Ca2Pb (space group Pnma, No. 62); PBEsol with spin-orbit coupling; band gap by PBEsol with spin-orbit coupling 0.00 eV